DFT results

Q: What does r²SCAN+rVV10 give for GaN(0001), with three F for every four top Ga atoms, after adsorbing 7.6 HF per nm² (1.05 nm² cell) (remark: a rebuilt layer, which a real surface needn't reach; from a provisional projection; the polar slab has an unscreened field)?
A: The average F-Ga ICOHP for added F bonded to 2 Ga (at least one of them more than 0.6 Å above the F) is -4.18 eV and the mean ICOBI bond order of F–Ga bonds for an added F atom bound to 2 Ga with at least one of them over 0.6 Å higher than itself is 0.36.